DFT results

| Crystal | Case | Method | Remark | Adsorption energy of the intact molecule, negative when bound [eV] |
|---|---|---|---|---|
| clean Pt(111) | tetrakis(tert-butoxo)hafnium adsorbed, A = 1.67 nm² per cell | rev-vdW-DF2//r2SCAN+rVV10 | this method missed its lab check on desorption; its electronic state is in doubt | -1.93 |